Simulation summary

crystal & space group & functional & remark & ΔE_mix vs. Cmcm Al2TiO5 and Cmcm Ga2TiO5 [meV/atom] \\
\hline
orthorhombic AlGaTiO5 & Cmc21 & HSE06 & doubtful: it includes the strain energy of another functional's geometry & 4.468 \\
monoclinic ordered Al0.5Ga1.5TiO5 & Cm & PBEsol & - & 3.284 \\
Al3GaTi2O10 & Cm & HSE06 & doubtful: it includes the strain energy of another functional's geometry & 4.768 \\